{"compound": "Y-doped, O-deficient tetragonal Hf0.5Zr0.5O2 (P42/nmc) with Y on 12.5% of cation sites and compensating vacancies on 3.12% of O sites", "system": "0% biaxial strain relative to the polar phase's (111) plane, lowest-energy orientation for this phase, one Hf14Zr14Y4O62 SQS cell", "method": "LDA", "remark": "not checked against measurements; the tetragonal cell is distorted, and is tetragonal only on average", "shortest edge of the pseudocubic cell [Å]": 5.070, "middle edge of the pseudocubic cell [Å]": 5.079, "longest edge of the pseudocubic cell [Å]": 5.102}
{"compound": "antipolar orthorhombic (Pbca) ZrO2 with Si on 3.12% of the cation sites and uncompensated vacancies on 1.56% of the O sites", "system": "stress-free, one quasi-random Zr31SiO63 cell", "method": "LDA", "remark": "not checked against measurements", "shortest edge of the pseudocubic cell [Å]": 4.980, "middle edge of the pseudocubic cell [Å]": 5.041, "longest edge of the pseudocubic cell [Å]": 5.212}
{"compound": "gadolinium–silicon co-doped tetragonal ZrO2 (P42/nmc), on 12.5% and 6.25% of cation sites respectively, with 3.12% of O sites vacant as compensation", "system": "zero pressure, one Zr26Gd4Si2O62 SQS", "method": "r2SCAN", "remark": "not checked against measurements; the tetragonal cell is distorted, and is tetragonal only on average", "shortest edge of the pseudocubic cell [Å]": 5.115, "middle edge of the pseudocubic cell [Å]": 5.170, "longest edge of the pseudocubic cell [Å]": 5.171}
{"compound": "antipolar Pbca-ZrO2 with 6.25% of the host cations replaced by scandium and 1.56% of the oxygen sites left vacant to compensate", "system": "+2% biaxial strain relative to the polar phase's (001) plane, lowest-energy orientation for this phase, one Zr30Sc2O63 SQS cell", "method": "LDA", "remark": "not checked against measurements", "shortest edge of the pseudocubic cell [Å]": 4.908, "middle edge of the pseudocubic cell [Å]": 5.115, "longest edge of the pseudocubic cell [Å]": 5.305}
{"compound": "gallium and scandium co-doped monoclinic ZrO2 (P21/c) on 6.25% and 6.25% of cation sites respectively, with 3.12% of O sites vacant for charge compensation", "system": "zero pressure, one Zr28Ga2Sc2O62 SQS", "method": "LDA", "remark": "not checked against measurements", "shortest edge of the pseudocubic cell [Å]": 5.095, "middle edge of the pseudocubic cell [Å]": 5.142, "longest edge of the pseudocubic cell [Å]": 5.228}
{"compound": "O-deficient, N-doped tetragonal ZrO2 (P42/nmc) with 3.12% N on anion sites and 1.56% compensating vacancies on O sites", "system": "in its most stable orientation for a coherent match to the (111) plane of the polar polymorph under +2% biaxial strain, Zr32O61N2 supercell", "method": "r2SCAN+rVV10", "remark": "not checked against measurements; the tetragonal cell is distorted, and is tetragonal only on average", "shortest edge of the pseudocubic cell [Å]": 5.122, "middle edge of the pseudocubic cell [Å]": 5.134, "longest edge of the pseudocubic cell [Å]": 5.232}
{"compound": "monoclinic (P21/c) Hf0.5Zr0.5O2 with Si on 6.25% of the cation sites", "system": "stress-free, one quasi-random Hf15Zr15Si2O64 cell", "method": "HSE06", "remark": "not checked against measurements", "shortest edge of the pseudocubic cell [Å]": 5.118, "middle edge of the pseudocubic cell [Å]": 5.139, "longest edge of the pseudocubic cell [Å]": 5.351}
{"compound": "antipolar orthorhombic (Pbca) Hf0.5Zr0.5O2 with Y on 18.8% of the cation sites and compensating vacancies on 4.69% of the O sites", "system": "stress-free, one quasi-random Hf13Zr13Y6O61 cell", "method": "r2SCAN", "remark": "the antipolar phase is strongly distorted; a more distorted form of the stress-free antipolar phase is lower", "shortest edge of the pseudocubic cell [Å]": 5.111, "middle edge of the pseudocubic cell [Å]": 5.158, "longest edge of the pseudocubic cell [Å]": 5.231}
{"compound": "polar orthorhombic (Pca21) HfO2", "system": "clamped to the polar phase's (101) plane at 0% biaxial strain, in its own lowest orientation", "method": "r2SCAN", "remark": "not checked against measurements", "shortest edge of the pseudocubic cell [Å]": 5.030, "middle edge of the pseudocubic cell [Å]": 5.059, "longest edge of the pseudocubic cell [Å]": 5.246}
{"compound": "tetragonal (P42/nmc) Hf0.5Zr0.5O2 with Y on 6.25% of the cation sites and Ta on 6.25% of the cation sites", "system": "clamped to the polar phase's (001) plane at 0% biaxial strain, in its own lowest orientation, one quasi-random Hf14Zr14Y2Ta2O64 cell", "method": "r2SCAN", "remark": "not checked against measurements; the tetragonal cell is distorted, and is tetragonal only on average", "shortest edge of the pseudocubic cell [Å]": 5.061, "middle edge of the pseudocubic cell [Å]": 5.098, "longest edge of the pseudocubic cell [Å]": 5.273}
{"compound": "monoclinic Hf0.5Zr0.5O2, space group P21/c, doped with beryllium (3.12% of cation sites) and containing 1.56% compensating oxygen vacancies", "system": "0% biaxial strain relative to the polar phase's (001) plane, lowest-energy orientation for this phase, one Zr16Hf15BeO63 SQS cell", "method": "PBEsol", "remark": "not checked against measurements", "shortest edge of the pseudocubic cell [Å]": 5.033, "middle edge of the pseudocubic cell [Å]": 5.237, "longest edge of the pseudocubic cell [Å]": 5.274}
{"compound": "yttrium and scandium co-doped monoclinic Hf0.5Zr0.5O2 (P21/c) on 3.12% and 3.12% of cation sites respectively, with 1.56% of O sites vacant for charge compensation", "system": "zero pressure, one Hf15Zr15YScO63 SQS", "method": "r2SCAN+rVV10", "remark": "not checked against measurements", "shortest edge of the pseudocubic cell [Å]": 5.125, "middle edge of the pseudocubic cell [Å]": 5.212, "longest edge of the pseudocubic cell [Å]": 5.276}
{"compound": "monoclinic (P21/c) HfO2 with Y on 12.5% of the cation sites and compensating vacancies on 3.12% of the O sites, with the dopants filling adjacent cation planes in turn, normal to the polar phase's a axis", "system": "σ = 0, Hf28Y4O62 supercell", "method": "r2SCAN+rVV10", "shortest edge of the pseudocubic cell [Å]": 5.145, "middle edge of the pseudocubic cell [Å]": 5.189, "longest edge of the pseudocubic cell [Å]": 5.307}
{"compound": "HfO2 with the monoclinic P21/c structure and 12.5% cationic substitution by Ce", "system": "+2% biaxial strain relative to the polar phase's (111) plane, lowest-energy orientation for this phase, one Hf28Ce4O64 SQS cell", "method": "r2SCAN", "remark": "not checked against measurements", "shortest edge of the pseudocubic cell [Å]": 5.016, "middle edge of the pseudocubic cell [Å]": 5.164, "longest edge of the pseudocubic cell [Å]": 5.354}
{"compound": "tetragonal (P42/nmc) HfO2 with In on 6.25% of the cation sites and compensating vacancies on 1.56% of the O sites", "system": "clamped to the polar phase's (111) plane at 0% biaxial strain, in its own lowest orientation, one quasi-random Hf30In2O63 cell", "method": "r2SCAN", "remark": "not checked against measurements; the tetragonal cell is distorted, and is tetragonal only on average", "shortest edge of the pseudocubic cell [Å]": 5.064, "middle edge of the pseudocubic cell [Å]": 5.086, "longest edge of the pseudocubic cell [Å]": 5.206}
{"compound": "monoclinic (P21/c) Hf0.25Zr0.75O2 with Ge on 6.25% of the cation sites", "system": "stress-free, one quasi-random Zr23Hf7Ge2O64 cell", "method": "r2SCAN", "remark": "not checked against measurements", "shortest edge of the pseudocubic cell [Å]": 5.130, "middle edge of the pseudocubic cell [Å]": 5.152, "longest edge of the pseudocubic cell [Å]": 5.358}